DFT results

We ran r2SCAN on trigonal Cu2NiF9 in P321, #150 and found that its shear modulus of elasticity is 37 GPa and its Young's modulus of elasticity is 81 GPa.
We ran HSE06 with spin-orbit coupling where it matters, at 300 K on rhombohedral BaSn(BO3)2 in R-3, #148 and found that its conduction-band DOS effective mass from HSE06 is 0.70 mₑ.